We ran PBEsol on HSE06 geometries on a Si vacancy in Si (charge +1, spin 1/2, about D2d symmetry, nucleus: Si with 4 Si at 2.35 to 2.39 Å, 3.9 Å from the atom with the most spin, mean of 8 alike) (remark: the ground state is unsure; may not be the lowest state of this charge; not fully relaxed; not the lowest state that a search found) and found that its net unpaired spin inside the atomic Voronoi polyhedron is 0.014 electrons.